otherwise H-saturated Si(110) surface, band of the bend of SiH bonded to Ge and two Si (2 modes per cell) at the reacting site before the step Cl* + H* → HCl(g) (at two bonded surface atoms (Ge-Cl and Ge-H)), in-plane cell area of 1.3 nm² by PBEsol -> intensity-weighted centroid of the harmonic frequencies 587 cm-1
hydroxylated m-HfO2(001) with 7.6 bridging OH/nm², band of the bend of OH bonded to two Hf (the 2nd highest in wavenumber of 3 such; one mode per cell) at the reacting site after the step O-H* + SiMe3(NMe2) → O-SiMe3* + HNMe2, in-plane cell area of 1.1 nm² by rev-vdW-DF2 (remark: not checked against measurements; the product may have lower forms) -> out-of-plane IR intensity per cell 0.0 km/mol
bare (0001)-oriented ruthenium surface, ordered monolayer of the thiol C4H10S (R-SH → RS* + ½ H2, R = butyl), 2-molecule cell, 4.54 molecules/nm² by BEEF-vdW on rev-vdW-DF2 geometries (remark: this kind of calculation missed its lab check; such changes were mostly too negative) -> Φ_coated − Φ_uncoated -2.14 eV
gas-phase dipolar dissociation e⁻ + MoBr2(CO)3 → MoBr2(CO)2⁻ + CO⁺ + e⁻ by r²SCAN-D4//ωB97X-D3(BJ) (remark: not checked against measurements; a ground state's spin is unsure) -> thermochemical threshold at 0 K 12.06 eV